CoNiGe2Si2 (R3m) (+3% biaxial strain in the (0001) plane, other dimensions held) was studied in rMS-RPBEl, where its mean density of states in a window of roughly ±0.2 eV centred on EF equals 0.250 states/eV per atom.
Within rev-vdW-DF2, PtSe4Ti (P2/m, monoclinic) is found to have a ΔHf of -0.68 eV/atom.
cubic CaSiO3 perovskite (Pm-3m) was studied in TASK, where its CBM effective mass equals 0.41 m0.
NiAgAl4 (P4/mmm) was studied in WC (remark: doubtful: it includes the strain energy of another functional's geometry), where its ΔHf equals -0.24 eV/atom.
Within PBEsol, V6RhGa (Pm-3) (-1.5% biaxial strain in the (110) plane) is found to have a V/N of 12.9 Å3/atom.
IrO6PtRa (P312, trigonal) was studied in GAM (remark: doubtful), where its V/N equals 16.4 Å3/atom.
Within PBEsol, LiKPb2Cl6 (R3) is found to have an energy at which optical absorption first reaches 10 per micrometre of 3.671 eV, a reflectivity R(λ = 589 nm) of 13.38 %, an optical constant n at 589 nm of 2.153, a k at 589 nm of 0.000, an optical constant n at 193 nm of 1.342 and a k at 193 nm of 0.936.
Ca3O4Sr (Pm-3m, cubic) was studied in HSE06, where its calculated band-gap energy equals 5.03 eV.
Fe6HfIr (P4/mmm, tetragonal) was studied in r2SCAN, where its V/N equals 13.2 Å3/atom.
Within PET-OMAD-S (machine-learned potential), Hf6SiSn (Pm-3, cubic) is found to have a lowest optical phonon frequency at Γ (imaginary shown as negative) of 58.99 cm⁻¹.
Within MACE-MPA-0 (machine-learned potential), AlLaMgO4 (Aem2, orthorhombic) is found to have a V/N of 13.6 Å3/atom.
Within LDA, Ba3MgTa2Se9 (P-3m1) (remark: doubtful: it includes the strain energy of another functional's geometry) is found to have a ΔHf of -1.25 eV/atom.
Within PBEsol+DMFT, Co4FeZr (F-43m, cubic) is found to have a largest long-lived d-shell local moment in the paramagnetic state of 2.569 μ_B and an instantaneous d-shell moment (maximum over sites) of 2.773 μ_B.
Within LDA, BiCu2F4S2Sb (Amm2, orthorhombic) (remark: doubtful: it includes the strain energy of another functional's geometry) is found to have a ΔHf of -1.38 eV/atom.
Fe2Pd3Pt3 (Fmmm, orthorhombic) was studied in LDA, where its magnetic moment per atom equals 0.00 μ_B/atom.
Ge2Pd (Cmce, orthorhombic) ([001] axis strained uniaxially by +1.5%) was studied in r2SCAN, where its cell parameter a equals 11.56 Å, its unit-cell parameter b equals 5.975 Å, its c equals 6.071 Å, its density equals 7.973 g/cm³, its nearest-neighbor distance averaged over all atoms equals 2.586 Å and its shortest Ge–neighbor distance in the first coordination shell equals 2.554 Å.